Crystal & Symmetry & Case & Theory & Remark & Result \\
\hline
Heusler LuCu2In & - & single-crystalline, specularity parameter p = 0, average over crystal orientations & RPBE + a Boltzmann size-effect model & not checked against measurements; its bulk resistivity comes from a calculation that missed its lab check & square-wire resistivity at 295 K (5 nm wide) 42.8 μΩ cm; square-wire resistivity at 295 K (10 nm wide) 28.7 μΩ cm; square-wire resistivity at 295 K (20 nm wide) 21.6 μΩ cm; square-wire resistivity at 295 K (50 nm wide) 17.5 μΩ cm \\
orthorhombic palladium boride (Pd2B) & Pnnm & single-crystalline, specularity parameter p = 0, average over crystal orientations & PBEsol + a Boltzmann size-effect model & not checked against measurements; its bulk resistivity comes from a calculation that missed its lab check & square-wire resistivity at 295 K (5 nm wide) 44.0 μΩ cm; square-wire resistivity at 295 K (10 nm wide) 28.4 μΩ cm; square-wire resistivity at 295 K (20 nm wide) 20.5 μΩ cm; square-wire resistivity at 295 K (50 nm wide) 16.0 μΩ cm \\
CrB-type scandium monosilicide & - & (101) single crystal, in-plane transport perpendicular to [10-1], fully diffuse surface scattering (p = 0) & r2SCAN + a Boltzmann size-effect model & not checked against measurements; its bulk resistivity comes from a calculation that missed its lab check & square-wire resistivity at 295 K (5 nm wide) 115 μΩ cm; square-wire resistivity at 295 K (10 nm wide) 70.3 μΩ cm; square-wire resistivity at 295 K (20 nm wide) 48.7 μΩ cm \\
CsCl-type RhBe & - & (110) surface orientation, [001] transport direction, no grain boundaries, purely diffuse surface scattering & r2SCAN + a Boltzmann size-effect model & not checked against measurements; its bulk resistivity comes from a calculation that missed its lab check & square-wire resistivity at 295 K (5 nm wide) 15.8 μΩ cm; square-wire resistivity at 295 K (10 nm wide) 10.9 μΩ cm; square-wire resistivity at 295 K (20 nm wide) 8.34 μΩ cm \\
L10 PdCd & - & single-crystalline, specularity parameter p = 0, average over crystal orientations & PBEsol + a Boltzmann size-effect model & not checked against measurements; its bulk resistivity comes from a calculation that missed its lab check & square-wire resistivity at 295 K (5 nm wide) 28.4 μΩ cm; square-wire resistivity at 295 K (10 nm wide) 16.0 μΩ cm; square-wire resistivity at 295 K (20 nm wide) 9.69 μΩ cm; square-wire resistivity at 295 K (50 nm wide) 5.83 μΩ cm \\
cubic Li2AgSn intermetallic & F-43m & (001) single crystal, in-plane transport perpendicular to [110], fully diffuse surface scattering (p = 0) & r2SCAN + a Boltzmann size-effect model & not checked against measurements; its bulk resistivity comes from a calculation that missed its lab check & square-wire resistivity at 295 K (5 nm wide) 33.8 μΩ cm; square-wire resistivity at 295 K (10 nm wide) 21.1 μΩ cm; square-wire resistivity at 295 K (20 nm wide) 14.7 μΩ cm \\
ScNi2Ga & Fm-3m & (111) top surface, current in that plane and perpendicular to [10-1], single crystal with fully diffuse surfaces & r2SCAN + a Boltzmann size-effect model & not checked against measurements; its bulk resistivity comes from a calculation that missed its lab check & square-wire resistivity at 295 K (5 nm wide) 41.3 μΩ cm; square-wire resistivity at 295 K (10 nm wide) 31.1 μΩ cm; square-wire resistivity at 295 K (20 nm wide) 26.2 μΩ cm \\
tetragonal dihafnium silicide & I4/mcm & single-crystalline, specularity parameter p = 0, average over crystal orientations & r2SCAN + spin-orbit coupling + a Boltzmann size-effect model & not checked against measurements; its bulk resistivity comes from a calculation that missed its lab check & square-wire resistivity at 295 K (5 nm wide) 82.3 μΩ cm; square-wire resistivity at 295 K (10 nm wide) 55.1 μΩ cm; square-wire resistivity at 295 K (20 nm wide) 41.1 μΩ cm; square-wire resistivity at 295 K (50 nm wide) 32.9 μΩ cm \\
Ti2InC MAX phase & - & single-crystalline, specularity parameter p = 0, average over crystal orientations & r2SCAN + a Boltzmann size-effect model & not checked against measurements; its bulk resistivity comes from a calculation that missed its lab check & square-wire resistivity at 295 K (5 nm wide) 100 μΩ cm; square-wire resistivity at 295 K (10 nm wide) 59.8 μΩ cm; square-wire resistivity at 295 K (20 nm wide) 39.3 μΩ cm; square-wire resistivity at 295 K (50 nm wide) 27.2 μΩ cm \\
tetragonal yttrium gold silicide (YAu2Si2) & I4/mmm & (111) single crystal, in-plane transport perpendicular to [1-10], fully diffuse surface scattering (p = 0) & r2SCAN + a Boltzmann size-effect model & not checked against measurements; its bulk resistivity comes from a calculation that missed its lab check & square-wire resistivity at 295 K (5 nm wide) 46.2 μΩ cm; square-wire resistivity at 295 K (10 nm wide) 31.7 μΩ cm; square-wire resistivity at 295 K (20 nm wide) 24.5 μΩ cm \\
orthorhombic TiNi2Cu intermetallic & Pmmn & top surface (100), transport within that plane at right angles to [001], monocrystalline, completely diffuse boundary scattering, cell chosen with a < b & r2SCAN + a Boltzmann size-effect model & not checked against measurements; its bulk resistivity comes from a calculation that missed its lab check & square-wire resistivity at 295 K (5 nm wide) 34.8 μΩ cm; square-wire resistivity at 295 K (10 nm wide) 23.4 μΩ cm; square-wire resistivity at 295 K (20 nm wide) 17.7 μΩ cm \\
CaCu5-type YCu5 & P6/mmm & (0001) top surface, current along [11-20], single crystal with fully diffuse surfaces & r2SCAN + a Boltzmann size-effect model & not checked against measurements; its bulk resistivity comes from a calculation that missed its lab check & square-wire resistivity at 295 K (5 nm wide) 30.8 μΩ cm; square-wire resistivity at 295 K (10 nm wide) 22.2 μΩ cm; square-wire resistivity at 295 K (20 nm wide) 17.2 μΩ cm \\
cubic MgNi2Sn intermetallic & Fm-3m & (001) surface orientation, [110] transport direction, no grain boundaries, purely diffuse surface scattering & r2SCAN + a Boltzmann size-effect model & not checked against measurements; its bulk resistivity comes from a calculation that missed its lab check & square-wire resistivity at 295 K (5 nm wide) 27.0 μΩ cm; square-wire resistivity at 295 K (10 nm wide) 18.0 μΩ cm; square-wire resistivity at 295 K (20 nm wide) 13.3 μΩ cm \\
α-titanium silicon carbide & - & (0001) single crystal, in-plane transport perpendicular to [11-20], fully diffuse surface scattering (p = 0) & r2SCAN + a Boltzmann size-effect model & not checked against measurements; its bulk resistivity comes from a calculation that missed its lab check & square-wire resistivity at 295 K (5 nm wide) 42.0 μΩ cm; square-wire resistivity at 295 K (10 nm wide) 29.7 μΩ cm; square-wire resistivity at 295 K (20 nm wide) 23.4 μΩ cm \\
beta-lithium aluminide & Fd-3m & (111) surface orientation, [10-1] transport direction, no grain boundaries, purely diffuse surface scattering & r2SCAN + a Boltzmann size-effect model & not checked against measurements; its bulk resistivity comes from a calculation that missed its lab check & square-wire resistivity at 295 K (5 nm wide) 119 μΩ cm; square-wire resistivity at 295 K (10 nm wide) 80.7 μΩ cm; square-wire resistivity at 295 K (20 nm wide) 59.9 μΩ cm \\
alpha-NbPd3 & - & (100) surface orientation, [010] transport direction, no grain boundaries, purely diffuse surface scattering & r2SCAN + a Boltzmann size-effect model & not checked against measurements; its bulk resistivity comes from a calculation that missed its lab check & square-wire resistivity at 295 K (5 nm wide) 29.8 μΩ cm; square-wire resistivity at 295 K (10 nm wide) 21.0 μΩ cm; square-wire resistivity at 295 K (20 nm wide) 16.2 μΩ cm \\